Simulation summary

Compound; Space group; Functional; Result
AsSeS; C2; r2SCAN+D4; "shear elastic modulus 7 GPa; Young's modulus 19 GPa"
Ba3PdNb2O9; P-3m1; r2SCAN; volume 14 Å³ per atom
MnFeSnSb2(PO4)6; P1; r2SCAN+U; ΔHf -2.2 eV per atom
Cd23PtSe24; C2/m; HSE06; calculated bandgap 1.0 eV